According to transition-state theory on HSE06-D3(BJ)//r2SCAN+rVV10, the reaction O-H* + Ru(EtCp)(dmpd) → O-Ru(EtCp)* + Hdmpd (Ru(EtCp)(dmpd) = (2,4-dimethylpentadienyl)(ethylcyclopentadienyl)ruthenium) on methylated amorphous SiO2 with 2.8 × 10¹⁴ Si-CH3/cm² and 1.4 × 10¹⁴ OH/cm² (SiOCH model) (1.45 nm² supercell, gas pressure 10 Pa) (remark: not checked against measurements; one patch of a glass that a learned potential made; the slab may have a lower form) has a Arrhenius activation energy of desorption of the gaseous product (250 °C) of 1.54 eV and a log10 of the rate constant of desorption of the gaseous product in s⁻¹ (250 °C) of 4.9.